Relaxed structures from a DFT study of these cases:
- W on Ga's site with added H near the interface of amorphous Al2O3 on β-Ga2O3(-201)
- W on Ga's site near the interface of amorphous Al2O3 on β-Ga2O3(-201)

They can include metastable forms and reference structures, such as a clean host or a free molecule. Learned potentials proposed many of the starting structures, and made any amorphous part.

A periodic cell (Al48Ga59O162W, net moment 1 μB), relaxed in r2SCAN:
270
Lattice="10.5862 0 0 0.3246 10.5813 0 0 0 25.3893" pbc="T T T"
Al 0.47 9.932 0.027
Ga 5.977 8.675 0.128
Ga 3.686 6.651 0.217
Ga 9.884 2.251 0.346
Ga 7.834 0.139 0.415
Ga 1.696 4.23 0.447
O 3.386 4.849 0.823
O 5.455 6.933 0.785
O 7.612 9.071 1.037
O 0.989 2.666 1.087
O 0.406 5.511 1.071
O 4.772 9.945 1.101
O 9.597 0.465 1.178
O 3.888 1.904 1.235
O 6.209 4.013 1.158
O 8.393 6.126 1.158
O 6.657 1.425 1.264
O 2.615 7.687 1.278
O 10.494 8.487 1.305
O 1.856 10.424 1.308
O 8.812 3.38 1.404
Ga 6.461 5.873 2.02
Ga 4.347 3.752 2.083
Ga 2.085 1.591 2.225
Ga 1.044 7.178 2.239
Ga 8.697 8.015 2.182
Ga 3.219 9.268 2.161
Ga 5.074 0.782 2.416
Ga 7.273 2.888 2.479
Ga 9.382 4.94 2.476
Ga 10.847 10.103 2.623
O 4.944 5.298 3.128
O 2.77 3.2 3.158
O 7.126 7.349 3.153
O 3.322 0.376 3.291
O 5.508 2.515 3.33
O 9.896 6.709 3.251
O 7.666 4.629 3.351
O 2.077 6.02 3.415
O 4.293 8.177 3.408
O 1.496 8.824 3.397
O 0.636 1.065 3.482
O 9.266 9.438 3.452
O 6.459 10.242 3.506
O 8.33 1.756 3.593
O 10.528 3.919 3.556
Ga 3.786 6.487 3.949
Ga 5.991 8.521 4.012
Ga 7.798 0.091 4.147
Ga 10.016 2.255 4.134
Ga 1.665 4.348 4.06
Ga 3.19 0.518 5.147
Ga 9.744 6.881 5.124
Ga 5.374 2.641 5.188
Ga 7.553 4.763 5.199
Ga 1.378 8.95 5.235
O 4.893 0.951 5.71
O 7.068 3.077 5.748
O 9.261 5.198 5.704
O 0.844 7.274 5.72
O 3.065 9.428 5.736
O 2.059 1.72 5.942
O 4.219 3.836 5.931
O 1.495 4.482 5.92
O 6.398 5.955 5.933
O 3.659 6.6 5.853
O 8.587 8.056 5.92
O 5.852 8.698 5.893
O 7.68 0.257 5.986
O 9.872 2.383 5.979
O 10.789 10.159 5.972
Ga 4.843 5.377 6.93
Ga 1.891 6.229 6.938
Ga 4.092 8.346 6.929
Ga 0.5 1.139 6.965
Ga 8.103 2.013 6.999
Ga 2.676 3.246 6.966
Ga 10.289 4.136 6.962
Ga 7.046 7.481 6.95
Ga 9.216 9.582 6.968
Ga 6.247 10.476 6.967
O 2.509 7.789 7.929
O 9.317 0.769 7.988
O 6.544 1.436 8.005
O 0.923 2.902 7.978
O 8.734 3.553 7.987
O 3.104 5.024 7.972
O 0.337 5.652 7.966
O 5.259 7.106 7.966
O 7.444 9.223 7.977
O 4.71 9.883 7.969
O 1.544 0.077 8.183
O 3.723 2.182 8.196
O 5.87 4.326 8.221
O 8.084 6.405 8.178
O 10.24 8.503 8.182
Ga 1.34 8.982 8.694
Ga 3.24 0.496 8.759
Ga 5.4 2.64 8.783
Ga 7.581 4.742 8.763
Ga 9.774 6.825 8.786
Ga 9.197 0.906 9.846
Ga 0.792 3.056 9.84
Ga 2.944 5.162 9.832
Ga 5.169 7.226 9.832
Ga 7.324 9.35 9.844
O 0.31 1.366 10.381
O 2.504 3.47 10.389
O 6.851 7.659 10.377
O 9.018 9.807 10.383
O 4.61 5.606 10.522
O 1.725 6.381 10.486
O 3.996 8.447 10.549
O 3.126 0.633 10.614
O 8.043 2.088 10.641
O 10.222 4.249 10.602
O 7.488 4.838 10.618
O 9.617 6.981 10.633
O 1.191 9.15 10.559
O 6.167 10.532 10.647
O 5.297 2.762 10.651
Ga 2.378 7.962 11.384
Ga 1.326 0.318 11.636
Ga 3.53 2.36 11.612
Ga 8.704 3.646 11.643
Ga 6.486 1.502 11.654
Ga 5.8 4.517 11.666
Ga 0.261 5.79 11.708
Ga 7.933 6.634 11.666
Ga 9.99 8.768 11.689
Ga 4.627 9.933 11.67
O 1.99 1.831 12.629
O 8.423 8.207 12.624
O 2.844 9.637 12.621
O 10.676 10.314 12.605
O 4.726 1.158 12.719
O 6.936 3.253 12.734
O 4.163 3.929 12.661
O 6.513 5.985 12.684
O 9.73 2.576 12.835
O 1.364 4.697 12.805
O 9.16 5.37 12.758
O 0.416 7.557 12.774
O 7.484 0.418 12.861
O 2.72 6.939 12.856
O 5.583 8.765 12.869
Ga 9.185 0.908 13.353
Ga 0.842 3.055 13.378
Ga 7.25 9.321 13.424
W 3.284 5.39 13.486
Ga 5.187 7.02 13.547
Al 2.796 9.716 14.402
Al 4.672 1.196 14.524
Al 6.904 3.364 14.531
Al 9.16 5.479 14.576
Al 0.534 7.641 14.566
O 4.443 10.148 14.94
O 6.297 1.756 15.011
O 1.303 0.237 15.127
O 8.555 3.864 15.075
O 0.217 5.956 15.118
O 2.15 8.231 15.145
O 9.088 0.989 15.192
O 0.759 2.935 15.219
O 5.674 4.502 15.241
O 2.918 5.034 15.286
O 8.055 6.653 15.342
O 7.264 9.498 15.268
O 3.541 2.312 15.364
O 5.426 7.381 15.418
O 9.988 8.752 15.413
Al 1.856 1.703 15.996
Al 6.478 6.054 15.962
Al 7.311 0.665 16.121
Al 9.647 2.722 16.209
Al 4.117 3.838 16.171
Al 5.591 9.043 16.194
Al 10.508 10.351 16.169
Al 8.481 8.288 16.448
Al 1.323 5.151 16.482
Al 2.346 8.312 16.947
O 5.647 0.132 17.071
O 0.125 1.373 17.114
O 7.987 2.257 17.079
O 10.483 4.165 17.207
O 8.738 10.207 17.245
O 3.953 9.045 17.269
O 2.676 4.176 17.43
O 6.949 5.228 17.431
O 1.529 6.775 17.352
O 6.811 8.104 17.389
O 2.612 1.038 17.543
O 1.049 9.455 17.454
O 5.111 3.491 17.714
O 9.342 7.176 17.723
Al 4.094 0.135 17.92
Al 7.006 3.391 18.125
Al 1.087 0.425 18.287
Al 8.232 5.94 18.389
Al 0.352 7.416 18.704
Al 7.817 0.53 18.827
Al 3.816 4.115 18.753
Al 10.229 4.091 18.942
O 8.482 4.247 19.021
Al 6.653 8.273 19.145
O 6.65 1.901 19.191
O 10.731 5.732 19.567
O 2.112 7.894 19.639
O 4.375 0.441 19.67
O 4.187 5.561 19.673
O 7.502 6.801 19.746
O 4.94 8.338 19.725
O 7.563 9.638 19.736
O 9.171 0.683 19.891
O 0.484 2.86 19.869
O 10.313 8.577 19.935
O 1.187 0.163 19.958
O 3.494 2.933 20.019
Al 3.623 7.177 20.124
Al 5.228 2.055 20.283
Al 1.951 3.057 20.84
Al 4.426 9.713 20.804
Al 10.548 1.264 20.909
Al 1.245 9.097 20.857
Al 9.073 9.6 20.879
O 5.824 3.714 20.973
Al 0.345 5.813 21.316
Al 5.045 5.295 21.351
Al 8.004 6.489 21.416
O 1.678 4.648 21.685
O 9.259 5.232 21.85
O 4.102 6.857 21.811
O 2.927 9.42 21.776
O 8.658 8.028 21.941
O 10.617 10.233 21.929
O 5.406 1.466 21.982
O 1.586 1.808 21.968
O 0.919 7.316 22.012
O 6.422 6.231 22.092
O 5.557 9.311 22.093
O 9.512 2.204 22.241
O 8.159 10.551 22.324
Al 6.175 0.063 22.751
Al 5.621 3.127 22.767
O 4.305 4.402 22.776
Al 5.495 7.636 22.835
Al 8.906 3.727 22.901
Al 9.274 0.642 23.219
Al 2.664 4.749 23.183
O 7.207 3.697 23.494
Al 3.114 9.402 23.565
Al 1.75 1.708 23.691
Al 0.989 7.362 23.743
Al 8.636 8.281 23.689
O 6.928 7.954 24.003
O 3.068 0.521 24.109
O 2.075 3.395 24.161
O 2.205 6.124 24.223
O 9.876 7.03 24.248
O 4.279 8.151 24.196
O 1.535 8.945 24.266
O 0.247 1.019 24.364
O 5.285 2.411 24.412
O 9.768 4.133 24.414
O 9.422 9.72 24.407
O 6.217 10.491 24.508
O 8.269 1.664 24.678
Al 4.504 0.964 25.148
Al 6.834 2.877 25.15
Al 9.591 5.645 25.299

A periodic cell (Al48Ga59O162W, net moment 1 μB), relaxed in r2SCAN:
270
Lattice="10.5862 0 0 0.3246 10.5813 0 0 0 25.3893" pbc="T T T"
Al 0.457 9.92 0.027
Ga 5.97 8.669 0.126
Ga 3.68 6.646 0.215
Ga 9.878 2.239 0.346
Ga 7.827 0.13 0.417
Ga 1.691 4.222 0.447
O 3.381 4.843 0.817
O 5.451 6.928 0.781
O 7.606 9.063 1.035
O 0.986 2.655 1.083
O 0.398 5.503 1.067
O 4.766 9.941 1.101
O 9.591 0.454 1.177
O 3.884 1.899 1.237
O 6.208 4.007 1.157
O 8.39 6.122 1.158
O 6.654 1.422 1.263
O 2.613 7.683 1.278
O 10.493 8.479 1.303
O 1.851 10.417 1.309
O 8.816 3.375 1.403
Ga 6.463 5.871 2.017
Ga 4.347 3.75 2.083
Ga 2.085 1.588 2.227
Ga 1.046 7.175 2.242
Ga 8.698 8.011 2.18
Ga 3.218 9.263 2.164
Ga 5.075 0.78 2.418
Ga 7.277 2.886 2.479
Ga 9.39 4.935 2.473
Ga 10.852 10.1 2.626
O 4.947 5.296 3.124
O 2.771 3.199 3.156
O 7.13 7.346 3.151
O 3.326 0.373 3.294
O 5.513 2.514 3.33
O 9.904 6.704 3.252
O 7.674 4.626 3.352
O 2.084 6.017 3.416
O 4.3 8.174 3.406
O 1.501 8.82 3.4
O 9.269 9.432 3.448
O 0.639 1.063 3.482
O 6.466 10.241 3.503
O 8.337 1.753 3.591
O 10.534 3.916 3.558
Ga 3.794 6.484 3.951
Ga 5.998 8.52 4.011
Ga 7.806 0.087 4.147
Ga 10.021 2.253 4.14
Ga 1.671 4.347 4.065
Ga 9.768 6.876 5.126
Ga 3.212 0.518 5.151
Ga 5.395 2.643 5.189
Ga 7.573 4.764 5.201
Ga 1.402 8.946 5.243
O 4.916 0.952 5.708
O 7.093 3.075 5.746
O 9.282 5.196 5.711
O 0.868 7.269 5.724
O 3.09 9.426 5.736
O 4.242 3.838 5.933
O 1.512 4.482 5.925
O 6.424 5.959 5.937
O 3.682 6.6 5.854
O 8.62 8.053 5.93
O 5.879 8.7 5.891
O 7.709 0.253 5.985
O 2.081 1.717 5.951
O 9.893 2.382 5.986
O 10.813 10.16 5.97
Ga 4.867 5.382 6.937
Ga 1.916 6.23 6.948
Ga 4.119 8.347 6.933
Ga 0.527 1.131 6.975
Ga 8.134 2.015 6.999
Ga 2.7 3.25 6.97
Ga 10.313 4.137 6.971
Ga 7.073 7.483 6.954
Ga 9.253 9.579 6.975
Ga 6.278 10.474 6.96
O 2.54 7.787 7.931
O 9.346 0.77 7.992
O 6.578 1.432 7.997
O 0.946 2.901 7.984
O 8.762 3.556 8.001
O 3.129 5.025 7.975
O 0.362 5.652 7.983
O 5.291 7.116 7.971
O 7.48 9.224 7.974
O 4.742 9.887 7.966
O 1.569 0.063 8.196
O 3.749 2.182 8.193
O 5.911 4.323 8.205
O 8.115 6.415 8.192
O 10.286 8.511 8.2
Ga 1.392 8.964 8.749
Ga 3.265 0.495 8.752
Ga 5.433 2.638 8.761
Ga 7.608 4.752 8.771
Ga 9.806 6.838 8.796
Ga 9.238 0.911 9.848
Ga 0.833 3.062 9.844
Ga 2.986 5.181 9.845
Ga 5.182 7.258 9.842
Ga 7.364 9.36 9.836
O 0.347 1.375 10.388
O 2.541 3.484 10.388
O 6.881 7.678 10.387
O 9.053 9.815 10.393
O 4.675 5.593 10.467
O 1.79 6.403 10.519
O 3.151 0.645 10.61
O 5.356 2.752 10.622
O 7.534 4.862 10.633
O 4.003 8.47 10.557
O 1.238 9.14 10.605
O 6.21 10.549 10.627
O 8.106 2.102 10.664
O 10.291 4.259 10.652
O 9.667 6.998 10.654
Ga 2.408 7.928 11.547
Ga 1.357 0.329 11.648
Ga 6.526 1.508 11.639
Ga 3.567 2.349 11.585
Ga 5.82 4.512 11.633
Ga 4.657 9.951 11.645
Ga 8.745 3.667 11.664
Ga 0.325 5.817 11.694
Ga 7.941 6.653 11.682
Ga 10.065 8.779 11.678
O 2.017 1.871 12.627
O 4.263 3.814 12.641
O 6.417 6.05 12.644
O 2.865 9.662 12.645
O 10.702 10.338 12.615
O 4.758 1.134 12.703
O 6.983 3.284 12.728
O 8.512 8.205 12.652
O 1.518 4.844 12.829
O 9.174 5.414 12.773
O 3.297 6.96 12.849
O 0.621 7.582 12.768
O 5.64 8.822 12.846
O 7.533 0.452 12.865
O 9.812 2.648 12.869
Ga 9.239 0.97 13.344
Ga 0.943 3.162 13.38
Ga 7.316 9.343 13.403
Ga 5.096 7.119 13.455
W 3.407 5.156 13.665
Al 2.781 9.729 14.418
Al 4.652 1.216 14.5
Al 6.851 3.396 14.512
Al 9.123 5.496 14.59
Al 0.55 7.63 14.58
O 4.428 10.171 14.944
O 6.267 1.786 15.013
O 1.282 0.254 15.127
O 8.495 3.887 15.086
O 0.182 5.957 15.126
O 9.084 1.017 15.188
O 0.769 2.99 15.225
O 5.54 4.543 15.168
O 2.153 8.229 15.153
O 7.994 6.678 15.311
O 5.322 7.409 15.327
O 7.248 9.509 15.251
O 3.515 2.332 15.358
O 9.98 8.751 15.391
O 2.912 5.072 15.47
Al 6.399 6.109 15.923
Al 1.825 1.721 16.006
Al 7.293 0.675 16.105
Al 9.613 2.73 16.202
Al 5.548 9.064 16.151
Al 10.497 10.355 16.154
Al 4.052 3.819 16.257
Al 8.452 8.298 16.418
Al 1.286 5.125 16.517
Al 2.325 8.302 16.962
O 5.633 0.128 17.067
O 0.116 1.387 17.105
O 7.958 2.245 17.085
O 10.415 4.167 17.212
O 8.718 10.199 17.222
O 6.745 8.069 17.336
O 3.933 9.044 17.261
O 6.902 5.217 17.358
O 1.486 6.769 17.361
O 1.03 9.461 17.44
O 2.6 1.033 17.537
O 2.582 4.087 17.528
O 5.07 3.499 17.746
O 9.295 7.175 17.699
Al 4.079 0.128 17.918
Al 6.971 3.382 18.124
Al 1.071 0.426 18.279
Al 8.171 5.936 18.339
Al 0.305 7.404 18.697
Al 7.783 0.523 18.808
Al 3.765 4.093 18.806
Al 10.174 4.089 18.949
O 8.421 4.256 19.003
Al 6.609 8.261 19.108
O 6.616 1.893 19.186
O 10.688 5.728 19.565
O 2.087 7.895 19.63
O 4.356 0.431 19.668
O 4.148 5.553 19.688
O 7.454 6.788 19.711
O 4.907 8.328 19.716
O 7.532 9.619 19.7
O 1.154 0.164 19.95
O 9.131 0.672 19.882
O 0.434 2.86 19.878
O 10.284 8.573 19.919
O 3.466 2.908 20.064
Al 3.59 7.172 20.134
Al 5.205 2.043 20.294
Al 1.905 3.046 20.849
Al 1.217 9.094 20.848
Al 4.402 9.703 20.8
Al 10.507 1.255 20.904
Al 9.04 9.59 20.863
O 5.798 3.707 20.974
Al 0.314 5.807 21.314
Al 5.02 5.289 21.357
Al 7.974 6.477 21.384
O 1.649 4.642 21.685
O 9.227 5.22 21.835
O 4.079 6.854 21.816
O 2.903 9.414 21.769
O 8.632 8.013 21.918
O 10.587 10.222 21.917
O 5.39 1.458 21.988
O 1.544 1.794 21.971
O 0.895 7.311 22.003
O 6.401 6.227 22.079
O 5.534 9.304 22.088
O 9.476 2.191 22.236
O 8.135 10.53 22.317
Al 6.154 0.051 22.753
Al 5.599 3.121 22.772
O 4.286 4.4 22.782
Al 5.478 7.631 22.833
Al 8.881 3.719 22.898
Al 9.251 0.629 23.217
Al 2.642 4.744 23.181
O 7.185 3.689 23.495
Al 3.098 9.394 23.56
Al 1.731 1.699 23.692
Al 0.973 7.355 23.736
Al 8.621 8.272 23.669
O 6.913 7.949 23.993
O 3.052 0.513 24.106
O 2.059 3.387 24.157
O 2.187 6.119 24.219
O 9.86 7.022 24.236
O 4.264 8.146 24.194
O 1.52 8.938 24.26
O 0.229 1.008 24.362
O 5.267 2.401 24.415
O 9.752 4.129 24.404
O 9.407 9.708 24.401
O 6.2 10.482 24.507
O 8.255 1.654 24.676
Al 4.488 0.953 25.15
Al 6.818 2.864 25.151
Al 9.581 5.638 25.294

A periodic cell (Al48Ga59O162W, charge +3), relaxed in HSE06:
270
Lattice="10.5862 0 0 0.3246 10.5813 0 0 0 25.3893" pbc="T T T"
Al 0.453 9.949 0.025
Ga 5.965 8.693 0.118
Ga 3.671 6.664 0.209
Ga 7.828 0.154 0.422
Ga 9.876 2.263 0.353
Ga 1.683 4.24 0.444
O 3.368 4.864 0.822
O 5.438 6.955 0.778
O 7.598 9.088 1.032
O 0.983 2.679 1.095
O 0.392 5.522 1.075
O 4.76 9.955 1.105
O 9.588 0.476 1.18
O 3.882 1.915 1.241
O 6.212 4.02 1.153
O 8.389 6.142 1.169
O 6.648 1.437 1.264
O 2.613 7.689 1.294
O 10.484 8.498 1.314
O 1.843 10.433 1.321
O 8.834 3.386 1.436
Ga 6.456 5.895 1.995
Ga 4.34 3.767 2.071
Ga 3.215 9.28 2.145
Ga 2.078 1.605 2.226
Ga 1.036 7.189 2.229
Ga 8.69 8.031 2.171
Ga 5.073 0.797 2.398
Ga 7.274 2.906 2.462
Ga 9.388 4.95 2.468
Ga 10.846 10.113 2.619
O 4.944 5.314 3.117
O 7.121 7.364 3.145
O 2.772 3.212 3.17
O 3.322 0.386 3.296
O 5.513 2.528 3.334
O 9.901 6.716 3.26
O 7.678 4.637 3.362
O 4.277 8.201 3.436
O 1.486 8.832 3.404
O 0.629 1.077 3.492
O 2.066 6.045 3.45
O 9.26 9.452 3.453
O 6.444 10.27 3.525
O 8.315 1.785 3.62
O 10.519 3.949 3.599
Ga 3.787 6.5 3.925
Ga 5.989 8.54 3.981
Ga 7.796 0.109 4.125
Ga 10.01 2.271 4.121
Ga 1.665 4.362 4.053
Ga 3.218 0.5 5.135
Ga 9.782 6.873 5.112
Ga 5.406 2.635 5.175
Ga 7.596 4.756 5.192
Ga 1.401 8.944 5.224
O 4.899 0.965 5.748
O 7.082 3.092 5.788
O 9.282 5.218 5.768
O 0.858 7.286 5.776
O 3.069 9.432 5.787
O 1.526 4.481 5.946
O 3.686 6.591 5.872
O 5.879 8.693 5.889
O 7.705 0.253 5.984
O 2.103 1.686 5.993
O 9.903 2.387 5.992
O 4.266 3.814 5.986
O 6.451 5.936 5.972
O 8.641 8.038 5.957
O 10.826 10.148 5.997
Ga 0.521 1.127 6.949
Ga 4.889 5.373 6.916
Ga 1.93 6.224 6.934
Ga 7.077 7.487 6.921
Ga 4.125 8.326 6.915
Ga 9.247 9.587 6.942
Ga 6.28 10.464 6.941
Ga 8.139 2.015 6.984
Ga 2.707 3.229 6.951
Ga 10.332 4.135 6.968
O 9.34 0.778 7.992
O 6.586 1.421 8.016
O 0.956 2.902 8.001
O 8.784 3.551 8.026
O 3.133 5.019 8.003
O 0.399 5.65 8.05
O 5.295 7.108 7.975
O 2.554 7.748 8.002
O 7.475 9.223 7.975
O 4.75 9.86 7.983
O 1.543 0.08 8.24
O 8.089 6.44 8.235
O 10.263 8.546 8.23
O 3.731 2.199 8.267
O 5.905 4.331 8.264
Ga 3.264 0.48 8.69
Ga 5.444 2.628 8.742
Ga 7.622 4.752 8.736
Ga 9.793 6.858 8.723
Ga 1.387 8.967 8.698
Ga 9.215 0.91 9.824
Ga 0.826 3.023 9.833
Ga 3.081 5.081 9.821
Ga 5.216 7.242 9.812
Ga 7.367 9.371 9.813
O 0.317 1.355 10.424
O 6.886 7.699 10.432
O 9.041 9.825 10.419
O 2.521 3.451 10.462
O 4.726 5.581 10.479
O 3.141 0.563 10.592
O 7.575 4.888 10.643
O 9.741 7.001 10.635
O 1.258 9.031 10.603
O 6.21 10.566 10.62
O 8.072 2.104 10.65
O 5.313 2.783 10.659
O 10.304 4.219 10.697
O 4.044 8.387 10.656
O 2.083 6.105 11.109
Ga 3.564 2.232 11.505
Ga 1.351 0.261 11.61
Ga 6.523 1.504 11.642
Ga 8.737 3.613 11.649
Ga 5.897 4.512 11.562
Ga 2.457 7.968 11.64
Ga 10.082 8.75 11.627
Ga 4.694 9.935 11.61
Ga 0.189 5.789 11.694
Ga 7.928 6.655 11.681
O 2.032 1.789 12.604
O 4.092 4.051 12.613
O 10.728 10.255 12.624
O 4.742 1.199 12.693
O 6.943 3.308 12.726
O 6.374 6.043 12.671
O 8.57 8.169 12.665
O 2.881 9.595 12.667
O 7.542 0.442 12.849
O 9.161 5.425 12.777
O 0.742 7.478 12.835
O 5.749 8.92 12.842
O 9.737 2.534 12.863
O 1.25 4.587 12.965
O 3.581 6.936 13.009
W 2.928 5.24 13.168
Ga 9.233 0.853 13.378
Ga 0.829 2.811 13.482
Ga 5.359 7.29 13.519
Ga 7.429 9.358 13.451
Al 4.675 1.192 14.509
Al 6.931 3.365 14.542
Al 2.789 9.736 14.457
Al 9.146 5.495 14.607
Al 0.549 7.671 14.66
O 3.113 5.06 14.883
O 4.457 10.139 14.913
O 6.296 1.757 14.978
O 1.312 0.304 15.095
O 8.583 3.872 15.062
O 9.086 0.986 15.202
O 5.711 4.52 15.21
O 0.218 5.957 15.15
O 2.155 8.248 15.2
O 3.542 2.33 15.323
O 0.775 2.972 15.283
O 8.018 6.67 15.312
O 5.349 7.354 15.34
O 7.263 9.486 15.277
O 9.963 8.766 15.434
Al 1.86 1.714 16.032
Al 6.464 6.075 15.971
Al 4.182 3.843 16.093
Al 7.269 0.694 16.156
Al 5.55 9.067 16.197
Al 10.439 10.372 16.244
Al 9.611 2.725 16.257
Al 8.437 8.314 16.484
Al 1.141 5.213 16.634
O 5.61 0.149 17.043
O 7.936 2.299 17.039
Al 2.304 8.356 17.043
O 0.089 1.401 17.127
O 2.722 4.371 17.204
O 3.928 9.08 17.25
O 10.416 4.163 17.279
O 8.698 10.228 17.259
O 6.918 5.243 17.425
O 1.421 6.83 17.368
O 6.731 8.087 17.359
O 1.022 9.529 17.449
O 2.591 1.076 17.554
O 5.066 3.518 17.663
O 9.277 7.185 17.731
Al 4.074 0.16 17.937
Al 6.955 3.404 18.128
Al 1.053 0.481 18.322
Al 8.172 5.95 18.421
Al 3.767 4.186 18.676
Al 0.28 7.431 18.762
Al 7.768 0.529 18.884
Al 10.132 4.091 19.027
O 8.398 4.254 19.038
O 6.596 1.907 19.154
Al 6.594 8.278 19.152
O 4.125 5.608 19.623
O 10.66 5.745 19.583
O 2.071 7.933 19.579
O 4.333 0.473 19.669
O 4.884 8.382 19.701
O 7.524 9.632 19.728
O 7.444 6.818 19.755
O 9.135 0.699 19.905
O 0.439 2.863 19.871
O 3.408 2.986 19.911
O 10.273 8.608 19.943
O 1.153 0.183 19.974
Al 3.573 7.215 20.122
Al 5.173 2.088 20.269
Al 1.914 3.085 20.834
Al 4.391 9.743 20.813
Al 10.515 1.275 20.942
O 5.751 3.732 20.927
Al 1.208 9.122 20.873
Al 9.037 9.611 20.913
Al 4.987 5.314 21.331
Al 0.294 5.83 21.345
Al 7.953 6.501 21.437
O 1.63 4.668 21.678
O 9.212 5.239 21.846
O 4.067 6.874 21.785
O 2.894 9.423 21.765
O 8.629 8.035 21.941
O 10.584 10.245 21.936
O 5.376 1.485 21.956
O 1.565 1.832 21.96
O 0.896 7.34 21.997
O 6.369 6.236 22.087
O 5.526 9.329 22.083
O 9.485 2.214 22.248
O 8.127 10.561 22.327
O 4.251 4.403 22.739
Al 6.14 0.082 22.751
Al 5.576 3.141 22.752
Al 5.462 7.654 22.831
Al 8.868 3.732 22.916
Al 9.239 0.66 23.237
Al 2.621 4.761 23.177
O 7.164 3.692 23.47
Al 3.091 9.413 23.563
Al 1.723 1.725 23.686
Al 0.97 7.382 23.738
Al 8.611 8.3 23.692
O 6.901 7.973 23.988
O 3.038 0.534 24.101
O 2.036 3.413 24.156
O 2.181 6.14 24.213
O 9.857 7.047 24.239
O 4.249 8.157 24.183
O 1.514 8.96 24.265
O 0.223 1.036 24.367
O 5.247 2.422 24.397
O 9.723 4.154 24.42
O 9.398 9.738 24.411
O 6.178 10.506 24.501
O 8.249 1.684 24.685
Al 4.473 0.976 25.138
Al 6.797 2.877 25.129
Al 9.577 5.666 25.298
